Simulation summary

Within HSE, a (001)-oriented surface of CdSiAsP (space group I212121) (terminated by a half layer of As over CdSi, from the bulk band edges) is found to have a valence band maximum below the vacuum level of 5.77 eV.

Within HSE, a (010)-oriented surface of AgB3O5 (space group Pna21) (terminated by BO over O, from the bulk band edges) is found to have a valence band maximum below the vacuum level of 7.61 eV.

N substituting for O (NO) in HfBaSi3O9 (space group P-6c2) (6k site at (0.42, 0.28, 0.25)) was studied in HSE (remark: further charges may be stable), where its acceptor ionization energy (0/−) equals 2.53 eV and its (0/−) defect level below the bottom of the conduction band equals 3.95 eV.

The (001) surface of Ba7TeSe5 (space group Cmcm) (ending in Ba over Se, Ba and Se and, on the other side, ending in BaTe over Ba) was studied in r2SCAN+rVV10, where its averaged surface energy E_surf equals 0.43 J/m2 and its average isotropic surface stress (positive = tensile) equals -0.1 N/m.

A (100)-oriented surface of rhodium boride (Rh2B) (space group Pnma) (terminated by B over Rh) was studied in r²SCAN, where its directionally averaged tensile surface stress equals 0.3 N/m.

O hopping between interstitial positions in kusachiite (copper bismuth oxide) (ion charge: -2, path: the easiest) was studied in HSE06 on a learned potential's paths, where its migration energy equals 1.01 eV.

A N antisite on the F site (NF) in Ba2BN2F (space group Pnma) was studied in HSE, where its acceptor ionization energy (0/−) equals 1.12 eV, its (0/−) defect level below the bottom of the conduction band equals 2.57 eV, its (−/2−) defect level above the top of the valence band equals 2.25 eV and its (−/2−) defect level below the bottom of the conduction band equals 1.44 eV.

Within r2SCAN with HSE06 band edges, a Sr vacancy (VSr) in strontium yttrium aluminum oxide (Sr6Y2Al4O15) (space group C2) (crystallographic site 4c, frac. coords. [0.16, 0.56, 0.97]) (remark: further charges may be stable) is found to have an E_ZPL (electron capture, initial charge -1) of 4.06 eV, a Franck-Condon shift dFC for capture of an electron by a center of charge -1 of 1.24 eV, a ⟨ħω⟩ (e⁻ capture, initial q = -1) of 57 meV, a lower bound to the Huang-Rhys S factor for electron capture at a centre in charge state -1 of 21.6, a classical barrier for electron capture by multiphonon emission at a center of charge -1 of 1.61 eV and a peak photon energy emitted if electron capture by the -1 charge state is radiative of 2.82 eV.